{"formula": "(0001) surface of β-Si3N4 with 6.0 OH and 6.0 NH groups per square nanometre", "case": "reaction aniline → NHPh* + H* (by N-H scission, opening one of the surface's Si-N bonds), 1.50 nm² cell, gas at 10 Pa", "xc": "transition-state theory on r2SCAN+rVV10", "remark": "this method missed its lab check on sticking probabilities; the product can fall back, so it assumes a further step that takes 1 s; the slab has a lower form; with estimated vibrations", "log10(r_net / s⁻¹) per site at 150 °C, competing reactions neglected": -26.6, "log10(r_net / s⁻¹) per site at 250 °C, competing reactions neglected": -24.2, "log10(r_net / s⁻¹) per site at 350 °C, competing reactions neglected": -22.6, "log10(r_net / s⁻¹) per site at 450 °C, competing reactions neglected": -21.5}